First-principles data

r²SCAN run on Y2ScIr2 (P4/mbm) finished: plasma frequency = 2.82 eV, Fermi-surface rms average of v_F = 3.52 ×10⁵ m/s, electrical resistivity times electron MFP = 23.8 ×10⁻¹⁶ Ω m², minimum plasma frequency = 2.79 eV, largest principal value of ω_p = 2.86 eV, electrical resistivity times electron mean free path (ρ·λ) for transport along the best axis = 23.7 ×10⁻¹⁶ Ω m²
r²SCAN run on Y2PdSi (Amm2) finished: plasma frequency = 2.62 eV, Fermi-surface rms average of v_F = 3.70 ×10⁵ m/s, electrical resistivity times electron MFP = 28.2 ×10⁻¹⁶ Ω m², minimum plasma frequency = 1.43 eV, largest principal value of ω_p = 3.38 eV, electrical resistivity times electron mean free path (ρ·λ) for transport along the best axis = 17.9 ×10⁻¹⁶ Ω m²
r²SCAN run on Sc6SiAs2Te3 (C2/m) finished: plasma frequency = 3.44 eV, Fermi-surface rms average of v_F = 5.20 ×10⁵ m/s, electrical resistivity times electron MFP = 22.6 ×10⁻¹⁶ Ω m², minimum plasma frequency = 2.56 eV, largest principal value of ω_p = 3.90 eV, electrical resistivity times electron mean free path (ρ·λ) for transport along the best axis = 17.8 ×10⁻¹⁶ Ω m²
r²SCAN run on Ag2Zn3Al4 (P3m1) finished: plasma frequency = 6.84 eV, Fermi-surface rms average of v_F = 9.92 ×10⁵ m/s, electrical resistivity times electron MFP = 11.3 ×10⁻¹⁶ Ω m², minimum plasma frequency = 6.28 eV, largest principal value of ω_p = 7.11 eV, electrical resistivity times electron mean free path (ρ·λ) for transport along the best axis = 9.97 ×10⁻¹⁶ Ω m²
r²SCAN run on YbPd2SiP (I4mm) finished: plasma frequency = 4.07 eV, Fermi-surface rms average of v_F = 4.15 ×10⁵ m/s, electrical resistivity times electron MFP = 12.8 ×10⁻¹⁶ Ω m², minimum plasma frequency = 3.68 eV, largest principal value of ω_p = 4.76 eV, electrical resistivity times electron mean free path (ρ·λ) for transport along the best axis = 9.47 ×10⁻¹⁶ Ω m²
r²SCAN run on TiPd2Au2 (P2_1/m) finished: plasma frequency = 3.26 eV, Fermi-surface rms average of v_F = 3.38 ×10⁵ m/s, electrical resistivity times electron MFP = 16.7 ×10⁻¹⁶ Ω m², minimum plasma frequency = 2.70 eV, largest principal value of ω_p = 3.96 eV, electrical resistivity times electron mean free path (ρ·λ) for transport along the best axis = 12.0 ×10⁻¹⁶ Ω m²
r²SCAN run on Cu11Ga (Cmmm) finished: plasma frequency = 7.79 eV, Fermi-surface rms average of v_F = 9.74 ×10⁵ m/s, electrical resistivity times electron MFP = 8.17 ×10⁻¹⁶ Ω m², minimum plasma frequency = 7.67 eV, largest principal value of ω_p = 8.02 eV, electrical resistivity times electron mean free path (ρ·λ) for transport along the best axis = 7.87 ×10⁻¹⁶ Ω m²
r2SCAN+rVV10 run on Sr4RhBr3 (P2/c) finished: plasma frequency = 0.73 eV, Fermi-surface rms average of v_F = 1.97 ×10⁵ m/s, electrical resistivity times electron MFP = 196 ×10⁻¹⁶ Ω m², minimum plasma frequency = 0.55 eV, largest principal value of ω_p = 0.95 eV, electrical resistivity times electron mean free path (ρ·λ) for transport along the best axis = 129 ×10⁻¹⁶ Ω m²
r²SCAN run on Lu7Pd2Te2 (Imm2) finished: plasma frequency = 2.13 eV, Fermi-surface rms average of v_F = 2.35 ×10⁵ m/s, electrical resistivity times electron MFP = 29.1 ×10⁻¹⁶ Ω m², minimum plasma frequency = 0.88 eV, largest principal value of ω_p = 3.41 eV, electrical resistivity times electron mean free path (ρ·λ) for transport along the best axis = 11.9 ×10⁻¹⁶ Ω m²
r2SCAN+rVV10 run on Y3SbS (Pnma) finished: plasma frequency = 2.00 eV, Fermi-surface rms average of v_F = 3.13 ×10⁵ m/s, electrical resistivity times electron MFP = 40.7 ×10⁻¹⁶ Ω m², minimum plasma frequency = 1.19 eV, largest principal value of ω_p = 2.50 eV, electrical resistivity times electron mean free path (ρ·λ) for transport along the best axis = 25.8 ×10⁻¹⁶ Ω m²
r²SCAN run on Pd4GaAs (Pnma) finished: plasma frequency = 3.50 eV, Fermi-surface rms average of v_F = 5.94 ×10⁵ m/s, electrical resistivity times electron MFP = 25.2 ×10⁻¹⁶ Ω m², minimum plasma frequency = 3.21 eV, largest principal value of ω_p = 3.80 eV, electrical resistivity times electron mean free path (ρ·λ) for transport along the best axis = 21.4 ×10⁻¹⁶ Ω m²
r²SCAN run on TaFe4Al3 (P4/mmm) finished: plasma frequency = 2.26 eV, Fermi-surface rms average of v_F = 3.18 ×10⁵ m/s, electrical resistivity times electron MFP = 33.1 ×10⁻¹⁶ Ω m², minimum plasma frequency = 1.90 eV, largest principal value of ω_p = 2.42 eV, electrical resistivity times electron mean free path (ρ·λ) for transport along the best axis = 30.2 ×10⁻¹⁶ Ω m²